DFT results

* wurtzite GaN, vacancy–hydrogen defect pair (V_N–Hᵢ), charge +1, spin 1/2, about Cs symmetry, nucleus: H with 2 Ga at 1.79 Å, part of the defect, 2.5 Å from the atom with the most spin: PBEsol on HSE06 geometries (remark: this charge is never the stable one) ¹H isotropic hyperfine coupling constant 110 MHz, T(¹H) (A∥ = A_iso + 2T) 5.53 MHz, N↑ − N↓ in the atom's Voronoi cell 0.147 electrons
* monoclinic HfO₂ (space group P2₁/c), hydrogen–hydrogen defect pair (Hᵢ–Hᵢ), charge +1, spin 1/2, about C1 symmetry, nucleus: H with 1 O at 0.98 Å and 1 Hf at 2.37 Å, part of the defect, 2.37 Å from the atom with the most spin: PBEsol on HSE06 geometries (remark: this charge is never the stable one) ¹H isotropic hyperfine coupling constant 6.57 MHz, T(¹H) (A∥ = A_iso + 2T) 1.66 MHz, N↑ − N↓ in the atom's Voronoi cell 0.012 electrons
* monoclinic ZrO2 (space group P21/c), N on O's site next to interstitial H, charge +1, spin 1/2, on the O site with 3 Zr at a mean 2.09 Å, about C1 symmetry, nucleus: H with 1 N at 1.03 Å and 2 Zr at 2.38 to 2.45 Å, part of the defect, 1.03 Å from the atom with the most spin: hybrid DFT (HSE06) (remark: this charge is never the stable one) ¹H isotropic hyperfine coupling constant -44.2 MHz, T(¹H) (A∥ = A_iso + 2T) 26.2 MHz, N↑ − N↓ in the atom's Voronoi cell 0.044 electrons, s-orbital spin population in the atom's PAW sphere -0.011 electrons, PAW-sphere p spin population of the atom 0.007 electrons
* α-quartz SiO₂ (space group P3₂21), fluorine–hydrogen defect pair (Fᵢ–Hᵢ), charge +1, spin 1/2, about C1 symmetry, nucleus: H with 1 O at 1.01 Å, part of the defect, 4.11 Å from the atom with the most spin: r2SCAN on HSE06 geometries (remark: HSE06, which gave the structure, may spread the hole too far) ¹H isotropic hyperfine coupling constant 1.32 MHz, T(¹H) (A∥ = A_iso + 2T) 1.10 MHz, N↑ − N↓ in the atom's Voronoi cell 0.000 electrons
* β-Ga2O3 (space group C2/m), Fe on Ga's site next to interstitial H, charge +1, spin 5/2, on the Ga site with 6 O at a mean 2.00 Å, about Cs symmetry, nucleus: H with 1 O at 1.05 Å, part of the defect, 2.49 Å from the atom with the most spin: PBEsol on HSE06 geometries ¹H isotropic hyperfine coupling constant -0.12 MHz, T(¹H) (A∥ = A_iso + 2T) 4.34 MHz, N↑ − N↓ in the atom's Voronoi cell 0.004 electrons
* diamond cubic Si (space group Fd-3m), Ag on Si's site next to interstitial H, charge -1, spin 1/2, about Cs symmetry, nucleus: H with 1 Si at 1.55 Å and 1 Ag at 1.76 Å, part of the defect, 2.92 Å from the atom with the most spin: DD-PBE0 on HSE06 geometries (remark: not fully relaxed) ¹H isotropic hyperfine coupling constant -1.26 MHz, T(¹H) (A∥ = A_iso + 2T) -1.39 MHz, N↑ − N↓ in the atom's Voronoi cell 0.022 electrons
* α-Al₂O₃ (space group R3̄c), hydrogen interstitial (Hᵢ), charge 0, spin 1/2, about S6 symmetry, nucleus: H with 2 Al at 1.93 Å and 6 O at 2.03 Å, part of the defect and with the most spin: DD-PBE0 on HSE06 geometries (remark: this charge is never the stable one) ¹H isotropic hyperfine coupling constant 1440 MHz, T(¹H) (A∥ = A_iso + 2T) 8.32 MHz, N↑ − N↓ in the atom's Voronoi cell 0.669 electrons
* cubic diamond (C), carbon–hydrogen defect pair (Cᵢ–Hᵢ), charge 0, spin 1/2, about Cs symmetry, nucleus: H with 1 C at 1.01 Å, part of the defect, 1.8 Å from the atom with the most spin: r2SCAN on HSE06 geometries ¹H isotropic hyperfine coupling constant 5.93 MHz, T(¹H) (A∥ = A_iso + 2T) 6.03 MHz, N↑ − N↓ in the atom's Voronoi cell 0.002 electrons